DFT results

According to PBEsol ΔSCF on r2SCAN geometries, Si on Ga's site in InGaZnO4 (P2/m) (Ga and Zn ordered in rows, charge +1, atom: O with 1 Si at 1.64 Å and 2 Zn at 2.04 Å, 1.6 Å from the defect) (remark: such values missed their lab check) has an O 1s binding energy shift with respect to the corresponding site in the pristine bulk of 0.80 eV and a ΔE_B(O 1s) relative to the perfect-crystal O site average of 0.89 eV.
At the r2SCAN ΔSCF level, the C_O-Al_Si complex in alpha-quartz silica (P3221) (charge +3, atom: O with 1 C at 1.12 Å, part of the defect) (remark: such values missed their lab check; less sure, as charge may have moved towards the hole) shows an O 1s binding energy shift with respect to the pristine bulk of 6.43 eV and a screening contribution to the O 1s binding-energy shift with respect to the pristine crystal of -0.50 eV.